Simulation summary

formula	theory	elastic constant C33 [GPa]	elastic constant C44 [GPa]	elastic constant C66 [GPa]
nickelphosphide (trinickel phosphide)	revPBE	258	58.8	70.5